| Compound | Space group | Case | Method | Remark | Density of states within about 0.4 eV of the Fermi level [states/eV per atom] |
|---|---|---|---|---|---|
| full-Heusler TiRu2Al | - | neutral aluminum-on-ruthenium antisite defect (AlRu), 32-atom cell | LDA | doubtful | 0.544 |
| TaTiC2 | P4/mmm | neutral C vacancy (next to 4 Ta and 2 Ti), 32-atom cell | r²SCAN+rVV10 | - | 0.272 |
| Ge2Ti2Te5 | P-3m1 | - | LDA | - | 0.667 |
| alpha-nickel(II) sulfide | - | substitutional copper on the nickel site (CuNi), 16.7% Cu | PBE | - | 0.680 |